Q: What does hybrid DFT (HSE06) give for the 2p3/2 core orbital of magnesium in wurtzite-derived Mg2SbN3?
A: The binding energy from the valence band top is 47.28 eV.

Q: What does hybrid DFT (HSE06) give for the Ta 4f7/2 core level of wolframite-type ScTaO4 in P2/c?
A: The binding energy from the valence band top is 22.47 eV.

Q: What does hybrid DFT (HSE06) give for the Hf 4f7/2 core level of HfSiO4 in I41/amd?
A: The binding energy from the valence band top is 13.82 eV.

Task: estimate the hybrid DFT (HSE06) result for the 2p3/2 core orbital of copper in CuAu-ordered copper indium disulfide in P-4m2.
Answer: binding energy from the valence band top 929.40 eV

Task: estimate the r2SCAN+U result for the 3d5/2 core orbital of niobium in tetragonal NbVO4 in I41md.
Answer: binding energy from the valence band top 205.99 eV

Q: What does DFT (r2SCAN) give for the 3d core orbital of selenium in monoclinic Zn3Se2S in Cc (reference: 2H-NbSe2, in space group 194)?
A: The binding energy from the valence band top is 53.38 eV, the binding energy shift is 0.28 eV, the initial state part of the shift is -0.55 eV and the screening part of the shift is 0.83 eV.

Task: estimate the hybrid DFT (HSE06) result for the 2p3/2 core orbital of phosphorus in grattarolaite (Fe3O3(PO4)) in R3m.
Answer: binding energy from the valence band top 130.02 eV